Simulation summary

GW (G₀W₀@r²SCAN) predicts that Sr3HgGa8(SeO3)16 [P1] (start: r²SCAN) has a calculated band gap of 4.87 eV. HSE06, as a correction to r²SCAN+rVV10 predicts that a (011)-oriented orthorhombic O7TaY3 surface [C222_1] has an IP_HSE06 of 7.23 eV and an electron affinity (EA) from the HSE06 hybrid functional of 2.05 eV.